Computed values

| crystal | space group | case | method | result |
|---|---|---|---|---|
| LaRuZn | P-62m | (10-10) surface, 18.0 Å film | HSE | calculated band gap 0.00 eV |
| ZnCdMgO3 | C2/m | neutral Zn on the Cd site (Zn_Cd), 36-atom cell | rSCAN | calculated widest DOS gap near the Fermi level EF 1.250 eV; calculated E_gap (HOMO-LUMO) 1.250 eV |